DFT results

SiC [P63mc, #186], 3SSF (9,3) on (0001), 6H polytype, stacking in Zhdanov notation, counted towards the silicon face
functional: LDA on r2SCAN geometries
change in electron potential energy across the fault in the direction of the cation face: -0.231 eV

InN [P63mc, #186], growth-type intrinsic stacking fault (I1) on (0001), ε_∥ = −2% (biaxial, in-plane, tension positive)
functional: HSE06 on r2SCAN geometries
change in electron potential energy across the fault in the direction of the cation face: -0.081 eV

InAs [F-43m, #216], coherent twin boundary with (111) as the twin plane, twinned by rotation, polarity preserved
functional: HSE06 on r2SCAN geometries
change in electron potential energy across the fault in the direction of the cation face: 0.014 eV

BeSe [F-43m, #216], extrinsic (extra-plane) stacking fault on (111)
functional: HSE06 on r2SCAN geometries
change in electron potential energy across the fault in the direction of the cation face: -0.009 eV

InSb [F-43m, #216], intrinsic-type stacking fault on the (111) plane, 3% compressive strain normal to the plane, including the work done against the constant normal stress
functional: LDA on r2SCAN geometries
change in electron potential energy across the fault in the direction of the cation face: -0.005 eV

AlN [F-43m, #216], intrinsic-type stacking fault on the (111) plane
functional: LDA on r2SCAN geometries
change in electron potential energy across the fault in the direction of the cation face: 0.485 eV

ZnSe [F-43m], extrinsic stacking fault on (111)
functional: HSE06 on r2SCAN geometries
change in electron potential energy across the fault in the direction of the cation face: 0.018 eV

GaAs [F-43m], inclusion of four hexagonally stacked layers on (111), both faces together
functional: LDA on r2SCAN geometries
change in electron potential energy across the fault in the direction of the cation face: -0.014 eV